According to DFT-r2SCAN, Al6 Dy1 Mn6 (Imm2) (remark: 4f moments left out) has a largest atomic magnetic moment of 3.13 μB, a saturation magnetic polarisation J<sub>s</sub> of 0.00 T, a magnitude of the spin polarization at the Fermi level of 0.0 % and a min(E<sub>non</sub>-FM) − E<sub>FM</sub> of -155 meV per magnetic atom. According to DFT-r2SCAN, Li1 Mn1 Te2 (P3m1) has a mass per unit volume of 4.32 g/cm^3, an energy relative to competing phases of 175 meV atom⁻¹, a cohesive energy E<sub>c</sub> of 2.91 eV per atom and a DOS at E<sub>F</sub> of 0.46 per eV per atom. According to DFT-r2SCAN, Sr2Pt2InH (Cc) (no spin) has a mass per unit volume of 8.49 g/cm^3, a cohesive energy E<sub>c</sub> of 4.08 eV per atom and a DOS at E<sub>F</sub> of 0.35 per eV per atom. According to diffusion Monte Carlo on cohesion (with LDA's fixed nodes, against r2SCAN+rVV10), antifluorite Li<sub>2</sub>Te has a DMC correction to E<sub>coh</sub> of 0.01 eV per atom. At the DFT-r2SCAN level, Li4 Pr1 Sb3 Zn1 (R3m) shows a formation energy from the elements of -0.79 eV per atom. According to DFT-PBE, Be3 Cs2 S4 (C222) has a mass per unit volume of 3.56 g/cm^3, an energy relative to competing phases of 33 meV atom⁻¹ and a cohesive energy E<sub>c</sub> of 3.83 eV per atom. According to LAK, Li3P (R-3m) has a formation energy from the elements of -0.66 eV per atom. According to r2SCAN+rVV10, Cs1 I3 Ni1 (P6<sub>3</sub>/mmc) has a mass per unit volume of 5.20 g/cm^3, an energy relative to competing phases of 3 meV atom⁻¹ and a cohesive energy E<sub>c</sub> of 2.93 eV per atom.